Simulation summary

At the transition-state theory on r2SCAN+rVV10 level, one Ar atom in amorphous silicon nitride with excess silicon and 13 at.% incorporated H (SiN:H, simulated as Si52N56H16) (at one cell's bottleneck, in a ring of 6 Si and 4 N atoms, centred 1.04 Å from the nearest atom of the undisturbed glass, closest contact Ar to Si 2.35 Å) (remark: not checked against measurements; the glass is a bond-switching model; bonds of the glass change; uncertain by an order of magnitude or more; a real film may be far more permeable) shows a log10(P in mol/m/s/Pa) for the given cell, dilute-gas regime, 25 °C of -140.2, a log10(P in mol/m/s/Pa) for the given cell, dilute-gas regime, 200 °C of -93.6 and a log10(P in mol/m/s/Pa) for the given cell, dilute-gas regime, 400 °C of -70.0.

According to transition-state theory on r2SCAN+rVV10, one HCl molecule in amorphous GeSe2 (at one cell's bottleneck, in a ring of 10 Ge and 10 Se atoms, centred 2.49 Å from the nearest atom of the undisturbed glass, closest contact H to Se 2.03 Å) (remark: not checked against measurements; a learned potential made the glass; uncertain by an order of magnitude or more; a real film may be far more permeable) has a log10(P in mol/m/s/Pa) for the given cell, dilute-gas regime, 200 °C of -18.4 and a log10(P in mol/m/s/Pa) for the given cell, dilute-gas regime, 400 °C of -17.5.

At the transition-state theory on rev-vdW-DF2 on r2SCAN+rVV10 geometries level, one HCl molecule in TiSi2O6 (amorphous) (remark: not checked against measurements; a learned potential made the glass; may hold only below about 10^5 Pa; for the intact gas, which may also react with the glass; uncertain by an order of magnitude or more; a real film may be far more permeable; in some cells counted from a lower form of the glass) shows a log10 P (P in mol m⁻¹ s⁻¹ Pa⁻¹, dilute gas, 25 °C, median of 5 cells) of -40.8.

According to transition-state theory on r2SCAN+rVV10, one Ne atom in Zr2Al2O7 (amorphous) (at one cell's bottleneck, in a ring of 2 Al, 3 Zr and 5 O atoms, centred 1.5 Å from the nearest atom of the undisturbed glass, closest contact Ne to O 2.22 Å) (remark: not checked against measurements; a learned potential made the glass; bonds of the glass change; uncertain by an order of magnitude or more; a real film may be far more permeable) has a log10(P in mol/m/s/Pa) for the given cell, dilute-gas regime, 25 °C of -70.4, a log10(P in mol/m/s/Pa) for the given cell, dilute-gas regime, 200 °C of -49.6 and a log10(P in mol/m/s/Pa) for the given cell, dilute-gas regime, 400 °C of -39.0.

At the transition-state theory on r2SCAN+rVV10 level, one NH3 molecule in amorphous GeO2 (at one cell's bottleneck, in a ring of 11 Ge and 11 O atoms, centred 1.67 Å from the nearest atom of the undisturbed glass, closest contact H to O 2.16 Å) (remark: not checked against measurements; a learned potential made the glass; a lower path may be missing; uncertain by an order of magnitude or more; a real film may be far more permeable) shows a log10(P in mol/m/s/Pa) for the given cell, dilute-gas regime, 200 °C of -15.1 and a log10(P in mol/m/s/Pa) for the given cell, dilute-gas regime, 400 °C of -15.0.

According to transition-state theory on r2SCAN+rVV10, one N2 molecule in MgAl2O4 (amorphous) (remark: not checked against measurements; a learned potential made the glass; uncertain by an order of magnitude or more; a real film may be far more permeable; in some cells a lower path may be missing, or what the saddle joins is unconfirmed, or the top is approximate, as no saddle converged, or the gas is partly an ion, which semilocal DFT favours) has a log10 P (P in mol m⁻¹ s⁻¹ Pa⁻¹, dilute gas, 25 °C, median of 5 cells) of -80.2, a log10 P (P in mol m⁻¹ s⁻¹ Pa⁻¹, dilute gas, 200 °C, median of 5 cells) of -56.2 and a log10 P (P in mol m⁻¹ s⁻¹ Pa⁻¹, dilute gas, 400 °C, median of 5 cells) of -43.9.

At the transition-state theory on r2SCAN+rVV10 level, one Kr atom in SnO2 (amorphous) (at one cell's bottleneck, in a ring of 5 Sn and 5 O atoms, centred 1.56 Å from the nearest atom of the undisturbed glass, closest contact Kr to O 2.45 Å) (remark: not checked against measurements; a learned potential made the glass; bonds of the glass change; a lower path may be missing; uncertain by an order of magnitude or more; a real film may be far more permeable) shows a log10(P in mol/m/s/Pa) for the given cell, dilute-gas regime, 25 °C of -116.0, a log10(P in mol/m/s/Pa) for the given cell, dilute-gas regime, 200 °C of -78.5 and a log10(P in mol/m/s/Pa) for the given cell, dilute-gas regime, 400 °C of -59.6.

At the transition-state theory on PBE0-D3(BJ) on r2SCAN+rVV10 geometries level, one H2O molecule in GeS2 (amorphous) (remark: not checked against measurements; a learned potential made the glass; may hold only below about 10^3 Pa; uncertain by an order of magnitude or more; a real film may be far more permeable; in some cells a lower path may be missing, or what the saddle joins is unconfirmed, or the barrier is only a lower bound for its path, or one of the path's saddles is unconfirmed, so the barrier may be too low, or the top is approximate, as no saddle converged) shows a log10 P (P in mol m⁻¹ s⁻¹ Pa⁻¹, dilute gas, 25 °C, median of 5 cells) of -14.1.

At the transition-state theory on rev-vdW-DF2 on r2SCAN+rVV10 geometries level, one NO molecule in SiO2 in a low-density amorphous state (remark: not checked against measurements; the glass is a bond-switching model; the search can miss sites where the gas takes an electron or reacts; uncertain by an order of magnitude or more; a real film may be far more permeable; in some cells what the saddle joins is unconfirmed, or the top is approximate, as no saddle converged) shows a log10 P (P in mol m⁻¹ s⁻¹ Pa⁻¹, dilute gas, 25 °C, median of 5 cells) of -12.2, a log10 P (P in mol m⁻¹ s⁻¹ Pa⁻¹, dilute gas, 200 °C, median of 5 cells) of -12.7, a log10 P (P in mol m⁻¹ s⁻¹ Pa⁻¹, dilute gas, 400 °C, median of 5 cells) of -13.0 and a log10 P (P in mol m⁻¹ s⁻¹ Pa⁻¹, dilute gas, 900 °C, median of 5 cells) of -13.0.

According to transition-state theory on r2SCAN+rVV10, one H2O molecule in Y2Si2O7 (amorphous) (at one supercell's bottleneck, with a closest H–O contact of 1.55 Å and its centre 1.05 Å from the nearest atom of the empty host) (remark: not checked against measurements; a learned potential made the glass; bonds of the glass change; may hold only below about 10^-6 Pa; for the intact gas, which may also react with the glass; what the saddle joins is unconfirmed; the barrier is only a lower bound for its path; a lower path may be missing; uncertain by an order of magnitude or more; a real film may be far more permeable) has a log10(P in mol/m/s/Pa) for the given cell, dilute-gas regime, 25 °C of -38.2.

At the transition-state theory on r2SCAN+rVV10 level, one triplet O2 molecule in a-SiOCN (11 at.% H, Si40O40N18C10H14 supercell) (at one cell's bottleneck, in a ring of 12 Si, 5 C, 4 N and 3 O atoms, centred 1.34 Å from the nearest atom of the undisturbed glass, closest contact O to H 2.14 Å) (remark: not checked against measurements; the glass is a bond-switching model; the search can miss sites where the gas takes an electron or reacts; the barrier is only a lower bound for its path; uncertain by an order of magnitude or more; a real film may be far more permeable) shows a log10(P in mol/m/s/Pa) for the given cell, dilute-gas regime, 25 °C of -23.5, a log10(P in mol/m/s/Pa) for the given cell, dilute-gas regime, 200 °C of -20.3 and a log10(P in mol/m/s/Pa) for the given cell, dilute-gas regime, 400 °C of -18.6.